Calculated properties

Compound	Symmetry	Functional	Remark	Bulk modulus B [GPa]
trigonal CaBeAsH	No. 156	HSE06	-	67
Mn2Pd8Ga	C2/m	PET-OMat-S (machine-learned potential)	not the ground state	140